{"compound": "hexagonal Mo3Ru5", "space_group": "P-6m2, No. 187", "system": "Fe_Mo (site 2 of 2), 8.33% Fe", "method": "AM05", "density of states within about 0.4 eV of the Fermi energy [states/eV per atom]": 0.959}
{"compound": "monoclinic YMoN3", "space_group": "P21/m, No. 11", "method": "r2SCAN meta-GGA", "atomic volume [A^3/atom]": 15.4}
{"compound": "tetragonal VPd5As", "space_group": "P4/mmm, No. 123", "system": "Ag_Pd (11-fold site), 1 in 20", "method": "r2SCAN meta-GGA", "substitution energy [eV]": 1.09}
{"compound": "C49 ZrSi2", "system": "Sc_Zr, 10% Sc", "method": "DFT (PBEsol)", "density of states within about 0.4 eV of the Fermi energy [states/eV per atom]": 0.230}